Simulation summary

C5H5CuIN3O2 in No. 14 was studied in r2SCAN+rVV10, where its mean Bader charge (Cu) equals 0.44 e, its mean Bader charge (C) equals 0.41 e, its mean Bader charge (O) equals -0.53 e, its mean Bader charge (N) equals -0.77 e, its mean Bader charge (H) equals 0.27 e and its mean Bader charge (I) equals -0.43 e.
Within DFT (r2SCAN), BaSrRh2In4 in No. 38 is found to have a unscreened plasma energy of free electrons of 3.93 eV, a least unscreened plasma energy over polarisations of 2.97 eV, a lowest plasmon of 11.05 eV, a plasmonic quality −ε1/ε2 at 633 nm of 0.13, a sunlight absorbed by an opaque piece of 42 % and a daylight through a 10 nm film of 34 %.
InB5O8(OH)2 in C2 was studied in DFT (r2SCAN), where its mean Bader basin volume (In) equals 11.2 Å³, its mean Bader basin volume (H) equals 1.2 Å³, its mean Bader basin volume (B) equals 1.2 Å³ and its mean Bader basin volume (O) equals 12.4 Å³.
MnAl10 in No. 227 was studied in DFT (r2SCAN), where its energy of formation equals -0.03 eV/atom.